- disilicon dinitride oxide (Cmc21, no. 36), oxygen-on-nitrogen antisite next to an oxygen-on-nitrogen antisite, charge -2, atom: Si with 1 O at 1.67 Å and 2 N at 1.78 to 1.82 Å, 1.7 Å from the defect: HSE06 ΔSCF on r2SCAN geometries (remark: such values missed their lab check; the frozen core may make Si's shifts 10 to 20% too large) ΔEB(Si 2p) relative to the perfect crystal -2.97 eV
- two-atom system of uncharged Sc and Cu in free space, lowest-lying state found, measured from the free-atom dissociation limit: scalar-relativistic CCSD(T) (remark: not checked against measurements) interaction energy ΔE_int at 2 Å -0.286 eV, interaction energy ΔE_int at 2.2 Å -1.051 eV
- SiH2N(C(CH3)(NCH(CH3)2))(CH(CH3)2)* → SiHN(C(CH3)(NCH(CH3)2))(CH(CH3)2)* + H* on the Ni-terminated δ-Ni2Si(100) surface (axes b < a < c): harmonic transition-state theory on RPBE//rev-vdW-DF2 log10(kf/s⁻¹) at 200 °C 12.0, log10(kf/s⁻¹) at 300 °C 12.2, log10(kf/s⁻¹) at 400 °C 12.4, lg(k_rev/s⁻¹) at 300 °C, site-normalised, unit coverages 12.1
- gas-phase dissociative ionization e⁻ + SnMe2(OH)2 → SnMe2(OH) + OH⁺ + 2 e⁻: r2SCAN-D4//ωB97X-D3(BJ) (remark: not checked against measurements) 0 K thermochemical limit for the reaction 16.88 eV
- β-silicon carbide, silver interstitial, at the lowest point of the migration energy curve: DFT-HSE06 (remark: a rival form or path lies close; not checked against measurements) principal value of the isotropic elastic dipole tensor, P, for q = +1 and EF = E_VBM (positive = expansive) 28.1 eV
- amorphous InGaZnO4, Ga atom (neighbours O at 1.81, 1.84, 1.85 and 1.90 Å; nearest metal Zn at 3.05 Å; 3.14 Å from the defect) at interstitial H (charge 0; as H on metal; nearest metals Zn at 1.7 Å, In at 2.2 Å, Ga at 2.7 Å, Ga at 3.1 Å and Ga at 3.2 Å): HSE06 on r2SCAN geometries (remark: a learned potential made the glass; the structure isn't a minimum in HSE06; this method's Ga and In couplings were 30 to 70% too small in two measured radicals; the isotropic part lacks core polarization; this form is never the stable one in HSE06) ⁶⁹Ga Fermi-contact hyperfine constant -31.1 MHz, principal ⁶⁹Ga hyperfine coupling constant of smallest magnitude -30.0 MHz, ⁶⁹Ga hyperfine principal value (intermediate in magnitude) -31.4 MHz, largest-magnitude principal value of the ⁶⁹Ga hyperfine tensor -31.9 MHz
- amorphous HfO2 at zero adsorbate coverage, ligand transfer O* + PCl3 → O-PCl2* + Cl*, which hands Cl to a top Hf atom (originally bonded to 5 O), surface area of 1.19 nm² per cell: r2SCAN+rVV10 (remark: one patch of a glass that a learned potential made) zero-point correction to ΔEr, infinitely separated reactants to product 0.04 eV
- gas-phase reaction Ti(OEt)4 + NH3 → Ti(NH2)(OEt)3 + EtOH: transition-state theory on CCSD(T)//PBE0-D3(BJ) (remark: not checked against measurements; the saddle lies below the separated products; the barrier from the reactants' complex may be much higher) log10(k′/s⁻¹), with k′ the pseudo-first-order rate constant at 100 Pa co-reactant and 200 °C -4.0, log10(k′/s⁻¹), with k′ the pseudo-first-order rate constant at 100 Pa co-reactant and 300 °C -2.9, log10(k′/s⁻¹), with k′ the pseudo-first-order rate constant at 100 Pa co-reactant and 400 °C -2.1
- NiAl(110) (clean surface), Cl atom (bonded to Mo) of intact adsorbed MoCl5, adsorption density 1.08 nm⁻²: PBEsol ΔSCF on r2SCAN+rVV10 geometries (remark: its lab check passed, but had no case like this; may be in another magnetic state; a charge-transfer final state, so the main line may lie higher) EB(Cl 2p3/2) (EF = 0, calibrated to one experimental line) 196.80 eV
- amorphous Ga2O3, O atom (bonded to 4 Ga; 3.38 Å from the defect) at interstitial H (charge -1; as a hydroxyl; nearest metals Ga at 2.4 Å, Ga at 2.6 Å, Ga at 2.7 Å, Ga at 2.8 Å and Ga at 2.9 Å): HSE06 on r2SCAN geometries (remark: such values missed their lab check; a learned potential made the glass; metals trap two of the electrons, and in HSE06 such forms are almost never as stable as charge +1; includes a lasting rearrangement of the glass; the sign means little, as η is near 1) ¹⁷O NMR quadrupolar coupling parameter C_Q 1.23 MHz
- surface reaction Ni(CH2CHCH2)2_ads → Ni(CH2CHCH2)(CH2CHCH)_ads + H_ads on single-crystal Ni(111): harmonic transition-state theory on optB88-vdW//rev-vdW-DF2 (remark: the same calculation in rev-vdW-DF2 missed its lab check on barriers; it probably has a faster way to split) log10(kf/s⁻¹) at 200 °C 8.6, log10(kf/s⁻¹) at 300 °C 9.4, log10(kf/s⁻¹) at 400 °C 10.0, lg(k_rev/s⁻¹) at 300 °C, site-normalised, unit coverages 4.2, log10 γ at 300 °C, γ = reaction probability per gas-surface collision 0.0
- the reaction NH3* + Br* → NH2* + HBr* on Si-terminated C54-TiSi2(111): harmonic transition-state theory on optB88-vdW//rev-vdW-DF2 (remark: the same calculation in rev-vdW-DF2 missed its lab check on barriers) lg(kf/s⁻¹) at 200 °C, site-normalised, unit coverages 2.7, lg(kf/s⁻¹) at 300 °C, site-normalised, unit coverages 4.4, lg(kf/s⁻¹) at 400 °C, site-normalised, unit coverages 5.6, lg(k_rev/s⁻¹) at 300 °C, site-normalised, unit coverages 10.1